According to r2SCAN meta-GGA, BaZnGa in P-6m2, #187 has a D_calc of 5.26 g cm⁻³, an energy above the convex hull of competing phases of 46 meV per atom, an atomisation energy per atom of 2.49 eV per atom and a DOS(E_F) of 0.71 per eV per atom.
According to r2SCAN+rVV10, Sc4SbTe3 in P63/mmc has a D_calc of 5.61 g cm⁻³, an energy above the convex hull of competing phases of -3 meV per atom, an atomisation energy per atom of 4.72 eV per atom and a DOS(E_F) of 0.49 per eV per atom.
According to r2SCAN meta-GGA, Y6Ni2Rh in Immm, #71 has a D_calc of 5.84 g cm⁻³, an energy above the convex hull of competing phases of 38 meV per atom, an atomisation energy per atom of 4.75 eV per atom and a DOS(E_F) of 0.79 per eV per atom.
Experiment gives PbCu6O2(SeO3)2Cl5 (C2/m) a density of 4.606 g/cm³ (allochalcoselite, monoclinic, calculated from X-ray cell). At the r2SCAN+U level, PbCu6O2(SeO3)2Cl5 in C2/m shows a D_calc of 4.54 g cm⁻³ and an energy above the convex hull of competing phases of -1 meV per atom.
According to r2SCAN meta-GGA, AgCd2InS4 in Cm, #8 has a D_calc of 4.77 g cm⁻³, an energy above the convex hull of competing phases of 24 meV per atom and an atomisation energy per atom of 3.07 eV per atom.
According to r2SCAN+rVV10, MgZnTeS in R3m, #160 has a D_calc of 4.06 g cm⁻³, an energy above the convex hull of competing phases of 80 meV per atom and an atomisation energy per atom of 3.31 eV per atom.
According to r2SCAN meta-GGA, CdGa4As4S in R3m, #160 has a D_calc of 5.17 g cm⁻³, an energy above the convex hull of competing phases of 7 meV per atom and an atomisation energy per atom of 3.20 eV per atom.
According to r2SCAN meta-GGA, Sc2CSb in P63/mmc, #194 has a D_calc of 5.16 g cm⁻³, an energy above the convex hull of competing phases of 4 meV per atom, an atomisation energy per atom of 5.42 eV per atom and a DOS(E_F) of 0.27 per eV per atom.
Experiment gives BiPdSe (P213) a density of 9.86 g/cm³ (padmaite, calculated from X-ray cell). At the r2SCAN meta-GGA level, padmaite (BiPdSe) shows a D_calc of 9.55 g cm⁻³, an energy above the convex hull of competing phases of -25 meV per atom, an atomisation energy per atom of 3.38 eV per atom and a DOS(E_F) of 0.39 per eV per atom.
According to r2SCAN meta-GGA, La3Zn3Ge2SbO14 in P321, #150 has a D_calc of 5.81 g cm⁻³, an energy above the convex hull of competing phases of 3 meV per atom and an atomisation energy per atom of 5.30 eV per atom.
At the rev-vdW-DF2 level, CsPN2 in Cmce, #64 shows a D_calc of 4.59 g cm⁻³ and an energy above the convex hull of competing phases of 12 meV per atom.
According to r2SCAN meta-GGA, Sr3(BO3)2 in R-3c has a D_calc of 4.26 g cm⁻³, an energy above the convex hull of competing phases of -80 meV per atom and an atomisation energy per atom of 6.26 eV per atom.
When Mg2SiO4 (Imma) is measured, the density is 3480 kg/m³ (β-phase). At the r2SCAN meta-GGA level, wadsleyite (dimagnesium silicate) in Imma, #74 shows a D_calc of 3.47 g cm⁻³, an energy above the convex hull of competing phases of 38 meV per atom and an atomisation energy per atom of 5.82 eV per atom.
According to r2SCAN meta-GGA, Sc2Ni2Sn in P4/mbm, #127 has a D_calc of 6.44 g cm⁻³, an energy above the convex hull of competing phases of 13 meV per atom, an atomisation energy per atom of 4.70 eV per atom and a DOS(E_F) of 0.70 per eV per atom.
At the DFT (PBEsol) level, FeB2 (iron diboride) in Pnma, #62 shows a D_calc of 6.10 g cm⁻³ and an energy above the convex hull of competing phases of -69 meV per atom.
According to r2SCAN meta-GGA, Ruddlesden-Popper Sr3Fe2O7 has a D_calc of 5.48 g cm⁻³, an energy above the convex hull of competing phases of 1 meV per atom, an atomisation energy per atom of 5.30 eV per atom and a DOS(E_F) of 0.12 per eV per atom.